First-principles data

HSE06 ΔSCF on r2SCAN+rVV10 geometries gives a surface F atom (bonded to Al, and to Hf of the adsorbate; 0.2 Å below the adsorbate-free surface's top heavy atom; one of 2 alike) beside intact adsorbed Hf(NMe2)4 on AlN(0001) with 3/4 ML of F (1 ML = one per top-layer Al atom) (coverage 1.00 per nm²) (remark: its lab check passed, but had no case like this; the slab has an unscreened polarization field; partly dissociated, with a bond stretched by over 18%; the slab's own field lowers the top's lines by roughly 0.55 eV against the substrate's; a bond of the surface opens) a binding energy E_b of the fluorine 1s level with respect to the vacuum level of the surface without adsorbates (calibrated to one measured line) of 692.24 eV.

HSE06 ΔSCF on r2SCAN+rVV10 geometries predicts that a surface F atom (bonded to Hf; 1.7 Å below the adsorbate-free surface's top heavy atom) beside intact adsorbed AsH3 on amorphous HfO2 with 6.7 F per nm² (coverage 0.84 per nm²) (remark: its lab check passed, but had no case like this; one small patch, and a learned potential made the glass; the surface is metastable, as it has a lower form; a bond of the surface opens) has a binding energy E_b of the fluorine 1s level with respect to the vacuum level of the surface without adsorbates (calibrated to one measured line) of 690.30 eV.